Simulation summary

PdZnIn₄ in P4/mmm, tetragonal
functional: LDA
DOS near EF (about ±0.2 eV): 0.335 states/eV per atom
Hill shear modulus: 30.30 GPa
Hill-averaged Young's modulus: 80.45 GPa
C11: 122.5 GPa
C12: 59.77 GPa
C13: 57.20 GPa